DFT results

According to r²SCAN, tetragonal Nb2Co (I4/mcm, tetragonal) has a V/N of 15 Å3/atom.